Calculated properties

Formula; Case; Theory; Remark; ¹⁷O C_Q [MHz]; EFG tensor asymmetry
amorphous InGaZnO₄ with a low mass density of 4.75 g cm⁻³; "O atom (bonded to 2 In, 1 Ga and 1 Zn; 3.56 Å from the defect) at interstitial H (charge -1; as a hydroxyl; nearest metals Zn at 2.4 Å, In at 2.7 Å, In at 2.8 Å, Zn at 2.9 Å and In at 2.9 Å)"; r²SCAN; "such values missed their lab check; a learned potential made the glass; metals trap two of the electrons, and in HSE06 such forms are almost never as stable as charge +1; includes a lasting rearrangement of the glass"; 4.08; 0.60